Al4Ag (R-3m), under uniaxial strain of +2% in the [11-20] direction | DFT-LDA | average DOS within approximately ±0.2 eV of the Fermi level 0.330 states/eV per atom | energy relative to the unstrained structure 2.540 meV/atom | uniaxial stress (+ tensile, − compressive) 2.369 GPa
ordered CdS0.75Se0.25 (Cm) | GGA-PBEsol (remark: without LO-TO splitting) | highest Γ-point phonon frequency 287 cm-1
CuPt4 (I4/mmm) | r²SCAN | volume per atom 14.6 Å3/atom
ordered Ge0.125Si0.875 (Cm) | HSE | theoretical energy band gap 1.10 eV